{"formula": "Ba₂SrTi₃O₉", "sg": "Amm2", "case": "-1.5% biaxial strain in the (001) plane, other dimensions held", "xc": "DFT (PBE)", "calculated band gap Eg [eV]": 1.91}
{"formula": "Sc3InN4", "sg": "Pmmm", "xc": "DFT (PBEsol)", "lattice parameter a [Å]": 3.200, "lattice parameter b [Å]": 4.522, "lattice parameter c [Å]": 6.364, "theoretical density [g/cc]": 5.513, "average nearest-neighbour interatomic distance [Å]": 2.235}
{"formula": "AlNbN₂Br₂", "sg": "Pm", "case": "+1% biaxial strain in the (100) plane", "xc": "PBE0@PBE", "calculated band gap Eg [eV]": 3.15}
{"formula": "MoSSe", "case": "sheet", "xc": "DFT (r2SCAN)", "valence band maximum below the vacuum level [eV]": 5.82}
{"formula": "YB₆", "sg": "Pm3̄m", "case": "+0.75% biaxial strain in the (111) plane", "xc": "DFT (r2SCAN)", "DOS within ~0.2 eV of EF [states/eV per atom]": 0.118, "elastic strain energy [meV atom⁻¹]": 0.578, "average in-plane stress (tensile positive) [GPa]": 1.437}
{"formula": "Al2AsSb", "sg": "R3m", "xc": "PET-OMat-S (machine-learned potential)", "formation energy [eV/atom]": -0.28}
{"formula": "CSi₃O₈", "sg": "Fmm2", "xc": "DFT (r2SCAN)", "mean atomic volume [Å³/atom]": 15.4}
{"formula": "AgBiSe2", "sg": "P4/mmm", "xc": "DFT (PBE)", "remark": "doubtful", "average vF [10⁵ m/s]": 3.638}